DFT results

BiIn3Se6 (bismuth indium selenide) (No. 11), (010)-oriented surface, 6.2 Å film / LDA (remark: doubtful: it includes the strain energy of another functional's geometry) / γ_surf 0.6 J/m2